When the reaction CH2* → CH* + H* on Ir(211) is calculated with optB88-vdW//rev-vdW-DF2 (remark: not checked against measurements), the reaction energy (each species adsorbed separately) is -0.30 eV.
When dissociation of adsorbed CN into adsorbed C and N atoms on the Al/Sc-terminated Al₃Sc(111) surface is calculated with rev-vdW-DF2 (remark: not checked against measurements; the surface itself rearranges; an adsorbed atom has sunk below the surface), the reaction energy (each species adsorbed separately) is -0.87 eV.